* CoPu3 (#63), (010) facet, terminated by Pu over 2 Pu: DFT (r2SCAN) change in distance of the outermost Pu atoms from the slab midplane on relaxation -0.16 Å
* BaPd2Bi2 (P21/m), (010) surface, ending in BaPd2Bi2 over BaPd2Bi2: r2SCAN+rVV10 change in distance of the outermost Ba atoms from the slab midplane on relaxation -0.04 Å, change in distance of the outermost Bi atoms from the slab midplane on relaxation 0.20 Å
* Sc6PTe3Se2 (C2/m), (10-1) surface, ending in Sc over 2 Sc: DFT (r2SCAN) change in distance of the outermost Sc atoms from the slab midplane on relaxation -0.46 Å
* α-iron disilicide, (001) facet, terminated by Si over Fe: DFT (r2SCAN) change in distance of the outermost Si atoms from the slab midplane on relaxation 0.15 Å
* gallium orthovanadate (#12), (001) facet, terminated by 2 O over GaO: DFT (r2SCAN) change in distance of the outermost O atoms from the slab midplane on relaxation 0.05 Å
* UPb2CaO6 (#14), (010) facet, terminated by O over O: DFT (r2SCAN) change in distance of the outermost O atoms from the slab midplane on relaxation -0.15 Å
* ordered Hf0.5Zr0.5O2 (#65), (100) facet, terminated by O over HfZrO2: DFT (r2SCAN) change in distance of the outermost O atoms from the slab midplane on relaxation 0.03 Å
* RbHgSbSe3 (P21/c), (010) surface, ending in half a plane of Sb over 2 Se: r2SCAN+rVV10 change in distance of the outermost Sb atoms from the slab midplane on relaxation -0.59 Å